Computed values

Crystal & Symmetry & Functional & Hole effective mass at 22° from [110] [mₑ] & Hole effective mass at 15° from [1−10] [mₑ] \\
\hline
C$_{10}$H$_{12}$Cl$_{2}$CuN$_{4}$O$_{2}$ & P-1, No. 2 & r2SCAN+rVV10 & 11 & 15 \\